InSe with 20% GaSe, doped with 10^17.6 cm⁻³ Cd, grown at 650 °C with anion share 0.72 by VASP (PBEsol with hybrid band edges) => log10 of the solubility per cm³ 18.30, supersaturation -0.232 eV
NdRh₂P₂ (P4/nmm), (1 0 0)-oriented surface by RPBE => adsorption energy of H by RPBE -0.40 eV, adsorption energy of CH3 by RPBE 0.64 eV, adsorption energy of H less that of CH3 by RPBE -1.05 eV
dihafnium selenide (Hf$_{2}$Se) (P-3m1) by r2SCAN+rVV10 => net moment 0.00 μB per atom
SrLaGa (Cmcm) by DFT (PBE) => energy of formation -0.35 eV per atom
Tl$_{2}$Zn$_{3}$S$_{4}$ (P-4m2) by r2SCAN meta-GGA => net moment 0.00 μB per atom
BaLu2O4 (Pnma) by r2SCAN meta-GGA => energy of formation -3.58 eV per atom
ThZrIr$_{2}$Sb$_{2}$(010) surface (Pmn2$_{1}$) by r2SCAN+rVV10 => semilocal ionisation energy 3.52 eV, semilocal electron affinity 2.43 eV
Tl$_{2}$PdF$_{4}$ (P4/mmm) by r2SCAN meta-GGA => volume 20.6 Å³ per atom
NV⁻ in 3C-SiC with back Sn+Sn+Sn at (−2, +1.5, −2)% strain by VASP (PBE) => zero-field splitting D 1548 MHz, contact coupling a of ¹³C at C1 67.2 MHz, dipolar coupling b of ¹³C at C1 21.7 MHz
V2O3(SeO4)2 (C2/c) by r2SCAN meta-GGA => net moment 0.00 μB per atom
Nb$_{3}$Ru$_{2}$CuSn$_{3}$ (Imm2) by r2SCAN meta-GGA => volume 19.4 Å³ per atom
KTbF$_{4}$ (I4$_{1}$/amd) by r2SCAN meta-GGA (remark: 4f moments left out) => net moment 0.00 μB per atom
MnCl2 (P-3m1) by r2SCAN+rVV10 => volume 22.4 Å³ per atom
Na$_{3}$Sc(BO$_{3}$)$_{2}$ (P2$_{1}$/c) by r2SCAN meta-GGA => net moment 0.00 μB per atom
Si–S–Si dimer with NC– on the left Si atom and –F on the right by r2SCAN ΔSCF with a full core hole => N 1s shift -1.25 eV, Si 2p shift of the right atom 1.29 eV
tetragonal germanium disulfide (I-42d) by r2SCAN+rVV10 => net moment 0.00 μB per atom
Ba$_{3}$In$_{2}$N$_{2}$(100) surface (Cmcm) by r2SCAN+rVV10 => surface energy 0.59 J/m²
hexagonal yttrium oxysulfide by r2SCAN meta-GGA => net moment 0.00 μB per atom
H$_{3}$CO-Si-Si-Br surface dimer (ε = +1%) by VASP (PBE, half hole) => Si 2p shift of the left atom 0.77 eV
Ba2ThAs2 (P-3m1) by DFT (PBEsol) => energy of formation -1.08 eV per atom
CuThON (R3m) by r2SCAN+rVV10 => density 7.75 g/cm³, energy above competing phases 282 meV/atom, cohesive energy 6.40 eV/atom
CN|Si1Ge1Si1|F at −2.1% strain with 17.8×10¹² electrons per cm² by r2SCAN meta-GGA => gate voltage -1.66 V, capacitance-equivalent thickness 1.71 nm
cubic CaAuBi(100) surface, alternative slab cut by DFT (PBE) => surface energy 0.69 J/m²
Nb$_{3}$TeCl$_{7}$ (P3m1) by r2SCAN+rVV10 => energy of formation -1.53 eV per atom